Calculated properties

hydroxylated (-111)-oriented monoclinic HfO2 surface with 2.3 × 10¹⁴ terminal and 2.3 × 10¹⁴ bridging OH per cm², band of the symmetric stretch of H bonded to Hf and Si (mixed with the antisymmetric stretch of H bonded to Hf and Si; 2 modes per cell) at the reacting site after the step O-H* + SiH3(NSi2H6) → O-SiH3* + disilazane, cell area 1.3 nm²; r²SCAN+rVV10 (remark: such values missed their lab check in r2SCAN+rVV10; the product may have lower forms); intensity-weighted average harmonic wavenumber: 1325 1/cm; harmonic frequency of the deuterated isotopologue (D replacing H): 955 1/cm
the reaction Si2Cl6* → SiCl2SiCl3* + Cl* on Co/Si-terminated CoSi(100) precovered with 1.3 iPr-amd per nm², 1.56 nm² cell, iPr-amd: N,N'-diisopropylacetamidinate; RPBE//rev-vdW-DF2; apparent activation barrier, referenced to the gas-phase reactant: 1.45 eV
Co adatom at a close-packed Au(100) step; transition-state theory on r²SCAN+rVV10 (remark: this method missed its lab check on barriers); hop frequency per pathway for crossing the descending step at 25 °C: 5e-07 s⁻¹; hop frequency per pathway for crossing the descending step at 100 °C: 0.0032 s⁻¹; hop frequency per pathway for crossing the descending step at 250 °C: 71 s⁻¹; hop frequency per pathway for crossing the descending step at 400 °C: 18000 s⁻¹
zircon-type HfSiO4, bismuth substituting for hafnium, charge 0, spin 1/2, about D2d symmetry, nucleus: Bi with 8 O at 2.21 to 2.35 Å, part of the defect and with the most spin; PBEsol on HSE06 geometries (remark: the isotropic part lacks core polarization); A_iso(²⁰⁹Bi): 29952 MHz; b for ²⁰⁹Bi (A∥ = a + 2b): 3.69 MHz
brookite TiO2 with 2 Mg for Ti and 2 O vacancies in 8 formula units, lowest-energy configuration found, relaxed to zero stress, space group P-1; r²SCAN+rVV10 (remark: not checked against measurements; the brookite cell is partly reconstructed; the brookite cell's phonons weren't tested); length of the shortest cell axis: 5.141 Å; second-longest lattice constant: 5.292 Å; largest lattice constant: 10.155 Å; unit-cell volume per formula unit (V/Z): 33.41 Å^3; maximum deviation of the atoms from their ideal crystallographic positions: 1.51 Å
amorphous In-Ga-Zn-O (In:Ga:Zn = 4:1:1), O atom (bonded to 3 In and 1 Zn; 2.87 Å from the defect) at an O vacancy holding one H (charge +1; as H on metal; the missing O was bonded to 4 In; nearest metals In at 2.1 Å, In at 2.2 Å, In at 2.3 Å, In at 2.8 Å and In at 3.8 Å); r2SCAN (remark: such values missed their lab check; a learned potential made the glass); ¹⁷O quadrupole coupling C_Q (eQV_zz/h): 2.88 MHz; EFG asymmetry parameter η: 0.40
zinc-blende SiGe in F-43m, Ta on Si's site, an ordered alloy, charge -1, spin 1, about Td symmetry, nucleus: Si with 4 Ge at 2.40 Å, 6.8 Å from the atom with the most spin, mean of 12 alike; DD-PBE0 on HSE06 geometries (remark: the isotropic part lacks core polarization); Si-29 contact hyperfine constant: -1.33 MHz; silicon-29 dipolar hyperfine coupling constant (A∥ − A_iso)/2: -0.04 MHz
Ta5N6 in P63/mcm, C migration by the interstitial mechanism, at rest C takes a site of N and pushes that atom out, at the highest saddle for diffusion in three dimensions, C next to 3 N and 4 Ta; r2SCAN (remark: the real crystal is probably full of vacancies, unlike this ideal one); minimum C-N distance: 1.77 Å; minimum C-Ta distance: 1.95 Å; shortest distance from C to any N site of the undistorted host lattice: 1.63 Å; site-to-site distance d for the C jump: 1.73 Å
amorphous InGaZnO4 (cooled at 270 K/ps), O atom (neighbours Zn at 1.91 Å (which has 4 O), In at 2.11 Å (5 O), In at 2.15 Å (3 O); 3.48 Å from the defect) at an O vacancy with one H 4.0 Å away (charge -1; as H on metal; the missing O was bonded to 2 In and 1 Ga; the metals nearest to the vacant site are Zn at 1.7 Å, In at 2.0 Å, In at 2.5 Å, Zn at 3.0 Å and Ga at 3.5 Å); LAK on r²SCAN geometries (remark: such values missed their lab check; a learned potential made the glass; it may ionize in a larger cell; metals trap two of the electrons, and in HSE06 such forms are almost never as stable as charge +1); ¹⁷O quadrupole coupling C_Q (eQV_zz/h): 4.81 MHz; EFG asymmetry parameter η: 0.44
C on O's site with added H near the interface of amorphous Al2O3 on bixbyite In2O3(001), 6.2 Å into the bixbyite In2O3 from interface 1; r2SCAN (remark: one site in one model; the defect moves or rebonds away from this site; an unsure charge correction; the passivant doesn't stay bonded at the defect; includes a wider rearrangement of the stack; its depth differs with its charge; not checked against measurements); energy gain on capture of a free H atom (positive if bound) without change of the charge state +5: 3.14 eV
W(110)/a-Al2O3/W(110) MIM structure with 6.2 added oxygen atoms per nm², O atom (bonded to 3 Al at 1.73 to 1.82 Å; 2.8 Å from the defect's centre; 3.3 Å into the amorphous Al2O3 from the electrode's outer plane) at N on O's site (1.2 Å outside the electrode's outer plane) in a stack; LAK ΔSCF on r²SCAN geometries (remark: atoms' shifts narrowly missed their lab check; one small model of the interface; the stack has a lower, rebuilt form; the shift's zero is unsure by a few tenths of an eV); O 1s XPS chemical shift from the mean binding energy 3–5.5 Å from the metal electrode in defect-free amorphous Al2O3: -0.19 eV
reaction Ru(CH2CHCHCH2)(PhEt)* → Ru(CH2CHCHCH)(PhEt)* + H* on Ru(10-15) precovered with 5.9 NH per nm², 1.69 nm² cell, PhEt: ethylbenzene; rev-vdW-DF2 (remark: this method missed its lab check on clean surfaces' barriers; the layer rearranges into a higher form than its reference, and a lower one may exist; the search may have missed a lower arrangement of the layer; it binds differently on the clean surface); coverage-induced shift of the transition-state energy from its clean-surface value, both relative to the gas phase: 1.71 eV
gaseous CBrI, name: bromoiodomethylene; binary-encounter-Bethe (BEB) theory on G0W0 levels//ωB97X-D3(BJ) (remark: not checked against measurements); total EI cross section (70 eV): 11.6 Å²; total EI cross section (100 eV): 10.7 Å²; total EI cross section (200 eV): 7.96 Å²; total EI cross section (500 eV): 4.42 Å²; total EI cross section (1000 eV): 2.62 Å²
orthorhombic (Pca2_1) ZrO2(001) ferroelectric capacitor with Ti-terminated TiN(111) electrodes at zero bias, 8 cation planes thick, rock-salt TiN strained to fit the film, abrupt single-domain model, polarization counted from cubic fluorite, with 1/2 O removed and 1/2 F added for each outermost cation at its top interface, at the top electrode; PBEsol with a finer k-mesh on r²SCAN+rVV10 geometries (remark: the same calculation in r2SCAN+rVV10 missed its lab check; a band edge is near the Fermi level in r2SCAN+rVV10, so carriers may spill into the film; electrons in the film probably pin an interface's barrier; includes any change in the interface's bonding); electron barrier with polarization pointing away from the electrode minus that with it pointing toward the electrode: 0.04 eV
monoclinic HfO2(001) between Ti3AlC(001) electrodes, C atom (bonded to 5 Ti at 2.00 to 2.17 Å; 2.1 Å from the defect's centre; 2.0 Å into the electrode from the electrode's outer plane) at a Ti vacancy (4.1 Å into the electrode from the electrode's outer plane) in a stack; r2SCAN (remark: one small model of the interface; the stack's own moments are left out); q_Bader(C) in the ground state: -2.02 e
amorphous In-Zn mixed oxide with a molar In-to-Zn ratio of 2:1, O atom (bonded to 2 In and 2 Zn; 3.74 Å from the defect) at an O vacancy holding one H (charge -1; as H on metal; the missing O was bonded to 3 In; nearest metals In at 1.7 Å, In at 2.3 Å, In at 2.5 Å, In at 3.0 Å and In at 3.0 Å); HSE06 on r²SCAN geometries (remark: such values missed their lab check; a learned potential made the glass; the structure isn't a minimum in HSE06; it may ionize in a larger cell; metals trap two of the electrons, and in HSE06 such forms are almost never as stable as charge +1); ¹⁷O quadrupole coupling C_Q (eQV_zz/h): 3.79 MHz